DFT-PBEsol gives TaRuPd4 (F-43m, no. 216) a mean density of states in a window of roughly ±0.2 eV centred on EF of 0.887 states/eV per atom, a spin polarisation near the Fermi level of -4.94 %, a G_VRH of 87.76 GPa, a polycrystalline Young's modulus (Hill) of 233.5 GPa, a C11 of 344.0 GPa and a C12 of 172.6 GPa.
DFT-PBEsol predicts that ZnTiCl6 (Fm-3m, no. 225) (remark: without LO-TO splitting) has a top zone-centre optical mode of 372 cm-1.
DFT-PBEsol predicts that LiMnBi (P4/nmm, no. 129) has a magnetization M of 0.00 μ_B/atom.
DFT-r2SCAN predicts that RhAlCu2 (Pmm2, no. 25) has a mean density of states in a window of roughly ±0.2 eV centred on EF of 0.388 states/eV per atom, a G_VRH of 73.03 GPa, a polycrystalline Young's modulus (Hill) of 191.7 GPa, a Poisson's ratio νH in the Hill approximation of 0.313, a polycrystalline longitudinal sound velocity of 5.677 km s⁻¹ and an isotropic aggregate VS of 2.964 km s⁻¹.
DFT-HSE06 gives Cs2HAuBr6 (I4/mmm, no. 139) (with the lattice vectors of Cs2HAuI6) a theoretical lowest direct bandgap of 2.264 eV.
vdW-DF3-opt1 gives Kr (Im-3m, no. 229) a cell volume per atom of 43.0 Å³/atom.
DFT-HSE06 predicts that V8Ge (I4/mmm, no. 139) has a cell volume per atom of 13.2 Å³/atom.
DFT-PBEsol predicts that Ni13CoIr2 (P4/mmm, no. 123) has a cell volume per atom of 11.0 Å³/atom.